According to r2SCAN, a (311) slab of Re3Mo4Ta3Li4N16 (Amm2) (remark: may be polar) has a surface formation energy of 2.28 J/m².
At the r2SCAN+rVV10 level, SnPdS (Pca21) shows a calculated density of 7.36 g/cc, an energy relative to the most stable decomposition products of -32 meV atom⁻¹ and a cohesive energy Ec of 4.23 eV/atom.
According to r2SCAN+rVV10, ThNa6K2Te6 (R-3) has a compression modulus of 26 GPa.
According to PBEsol, a (10-1) slab of HfNb4C3NH (Cm) has a surface formation energy of 2.42 J/m².
According to a learned potential, on a structure that the potential relaxed and DFT didn't, Co3Fe2Ge (P63/mmc) has a V_MLIP (MLIP-relaxed geometry, not DFT-relaxed) of 12.00 Å3/atom, a MLFF formation energy E_form of the MLFF-optimised structure without DFT re-optimisation of 0.003 eV/atom and a machine-learned force field energy above the hull of competing phases (MLFF-optimised geometry, not optimised by DFT) of 180 meV atom⁻¹.
According to r2SCAN, AlIr3Ti2 (C2/m) has a net magnetization of 0.00 μB/atom.
At the HSE06 level, W3TeSe5 (Cmc21) shows a computed smallest direct band-gap energy Eg,dir of 1.69 eV.
According to HSE06, silver tantalate (R-3c) has a computed smallest direct band-gap energy Eg,dir of 3.51 eV and a computed E_gap with SO coupling of 3.37 eV.
According to HSEsol, TaPaNa2O6 (P21/c) has a computed electronic band gap of 5.14 eV.
At the r2SCAN level, FeCo2N3 (Imm2) shows a compression modulus of 180 GPa.
According to HSE06, cubic barium fluoride has a computed smallest direct band-gap energy Eg,dir of 8.87 eV. Experimentally, it has a smallest direct gap of 11.0 eV (fluorite, single crystal, Γ15-Γ1 interband transition, above exciton peak, reflection spectra).
According to HSE06, Li2Mg3ZrO6 (C2/m) has a computed E_gap with SO coupling of 6.33 eV and an energy relative to the most stable decomposition products of 36 meV atom⁻¹.